Sr2MgB2O6 in C2/m, (100) surface, 8.0 Å film / DFT (PBE) / average nearest-neighbor distance: 1.665 angstrom / z_max − z_min of the slab's atomic positions: 7.768 angstrom / closest atom–atom distance: 1.351 angstrom
GeBrI in P3m1, atomically thin sheet, 2-layer / rev-vdW-DF2 / average nearest-neighbor distance: 2.899 angstrom / thickness excluding van der Waals radii: 9.972 angstrom / average interlayer distance d: 6.593 angstrom